Q: What does DFT-PBE give for KV₂O₄ [C2/m]?
A: The volume is 13.5 Å³/atom.